Simulation summary

We ran DFT (r2SCAN) on intermetallic Sr2MgZn4Sn3 in P-4m2 and found that its ρλ product along the least favorable axis is 98.5 ×10⁻¹⁶ Ω m².
When intermetallic Ba2CuAu6Sn in C2/m is calculated with DFT (r2SCAN), the ρλ product along the least favorable axis is 42.0 ×10⁻¹⁶ Ω m².
When La5SnSe4 in I4/m is calculated with r2SCAN+rVV10, the ρλ product along the least favorable axis is 22.6 ×10⁻¹⁶ Ω m².
When intermetallic HfRu3Ga2 in P-3m1 is calculated with DFT (r2SCAN), the ρλ product along the least favorable axis is 14.9 ×10⁻¹⁶ Ω m².
When Sc2MnB6 in Pbam is calculated with DFT (r2SCAN), the ρλ product along the least favorable axis is 70.7 ×10⁻¹⁶ Ω m².
When yttrium palladium germanide (Y2PdGe3) in Fmmm is calculated with DFT (r2SCAN), the ρλ product along the least favorable axis is 28.4 ×10⁻¹⁶ Ω m².
When intermetallic La2YRh in Cmcm is calculated with DFT (r2SCAN), the ρλ product along the least favorable axis is 34.8 ×10⁻¹⁶ Ω m² and the degree of transport spin polarisation is 10 %.
We ran DFT (r2SCAN) on calcium gold antimonide (Ca2Au3Sb) in Pmm2 and found that its ρλ product along the least favorable axis is 22.7 ×10⁻¹⁶ Ω m².
When chromium vanadium selenide (CrV3Se6) in P-1 is calculated with DFT (r2SCAN), the ρλ product along the least favorable axis is 276 ×10⁻¹⁶ Ω m² and the degree of transport spin polarisation is 100 %.
We ran DFT (r2SCAN) on intermetallic TbNiGa4 in Cmcm and found that its ρλ product along the least favorable axis is 25.7 ×10⁻¹⁶ Ω m².
When Zr6N5 in C2/m is calculated with DFT (r2SCAN), the ρλ product along the least favorable axis is 21.1 ×10⁻¹⁶ Ω m².
When platinum chromium oxide (PtCr2O6) in Pnnm is calculated with r2SCAN+U, the ρλ product along the least favorable axis is 528 ×10⁻¹⁶ Ω m² and the degree of transport spin polarisation is 100 %.
We ran DFT (r2SCAN) on BaSr3Pd8 in R3m and found that its ρλ product along the least favorable axis is 38.7 ×10⁻¹⁶ Ω m².
When intermetallic Ir2Ga9 in P21/c is calculated with DFT (r2SCAN), the ρλ product along the least favorable axis is 47.0 ×10⁻¹⁶ Ω m².
When intermetallic Ba4IrAg2 in C2/m is calculated with DFT (r2SCAN), the ρλ product along the least favorable axis is 59.4 ×10⁻¹⁶ Ω m².
We ran DFT (r2SCAN) on intermetallic Ru2HfGa in P4/mmm and found that its ρλ product along the least favorable axis is 12.8 ×10⁻¹⁶ Ω m².
When barium copper silver antimonide (Ba2CuAg3Sb4) in P-4m2 is calculated with r2SCAN+rVV10, the ρλ product along the least favorable axis is 73.2 ×10⁻¹⁶ Ω m².
When Sc4SeS3 in P63/mmc is calculated with DFT (r2SCAN), the ρλ product along the least favorable axis is 35.2 ×10⁻¹⁶ Ω m².
When Ba7FeB6O18 in R-3 is calculated with r2SCAN+U, the ρλ product along the least favorable axis is 164 ×10⁻¹⁶ Ω m² and the degree of transport spin polarisation is 100 %.
When TlBa7B6O18 in R-3 is calculated with DFT (r2SCAN), the ρλ product along the least favorable axis is 290 ×10⁻¹⁶ Ω m² and the degree of transport spin polarisation is -100 %.
When Ba2InGa3Al4 in P-4m2 is calculated with DFT (r2SCAN), the ρλ product along the least favorable axis is 118 ×10⁻¹⁶ Ω m².
When intermetallic WPd2Cu in R3m is calculated with DFT (r2SCAN), the ρλ product along the least favorable axis is 14.8 ×10⁻¹⁶ Ω m².
We ran DFT (r2SCAN) on La2Au6In in P-3m1 and found that its ρλ product along the least favorable axis is 18.6 ×10⁻¹⁶ Ω m².
When intermetallic Ag4In in I4/m is calculated with DFT (r2SCAN), the ρλ product along the least favorable axis is 9.80 ×10⁻¹⁶ Ω m².